First-principles data

* Fe2Co5Ni5 [P4/mmm]: DFT (r2SCAN) shear modulus 91 GPa, Young's modulus 238 GPa
* La3B2N5 [P21/c]: DFT (r2SCAN) shear modulus 71 GPa, Young's modulus 180 GPa
* MoCa₆O₈ [Fm-3m, #225]: DFT (r2SCAN) shear modulus 72 GPa, Young's modulus 178 GPa
* Al₇Be₈CuSi₈N₂₄ [P1, #1]: DFT (r2SCAN) shear modulus 143 GPa, Young's modulus 352 GPa
* Au₁₅Ag₂₀Zr [Pmm2, #25]: DFT (r2SCAN) shear modulus 27 GPa, Young's modulus 76 GPa
* BiLiSiO₄ [Pnma, #62]: DFT (r2SCAN) shear modulus 33 GPa, Young's modulus 87 GPa
* Sb₃Te₂Se₂ [C2/m, #12]: r2SCAN+rVV10 shear modulus 11 GPa, Young's modulus 31 GPa
* filled beta-Mn-type Ni₂Mo₃N: DFT (r2SCAN) shear modulus 152 GPa, Young's modulus 390 GPa
* Ca4Ag3In [R-3m]: DFT (LDA) shear modulus 21 GPa, Young's modulus 56 GPa
* monoclinic Al₁₃Co₄ [C2/m, #12]: DFT (r2SCAN) shear modulus 74 GPa, Young's modulus 186 GPa
* InSc₃S₆ [C2/c, #15]: DFT (r2SCAN) shear modulus 37 GPa, Young's modulus 92 GPa
* Tb10In3Sb3 [P-62m]: r2SCAN+rVV10 shear modulus 44 GPa, Young's modulus 109 GPa
* SrHfO3 [Pnma]: r2SCAN+rVV10 shear modulus 97 GPa, Young's modulus 245 GPa; vs expt.: shear modulus 87.9 GPa (orthorhombic perovskite, ceramic, 298 K, 91% dense, ultrasonic pulse-echo), Young's modulus 220 GPa (perovskite, polycrystal, 91% dense)
* SrGeB₂O₆ [R-3, #148]: DFT (r2SCAN) shear modulus 63 GPa, Young's modulus 163 GPa
* delafossite GaCuO₂ [R-3m, #166]: r2SCAN+rVV10 shear modulus 66 GPa, Young's modulus 178 GPa
* Cd₂AgY [Cmcm, #63]: r2SCAN+rVV10 shear modulus 25 GPa, Young's modulus 67 GPa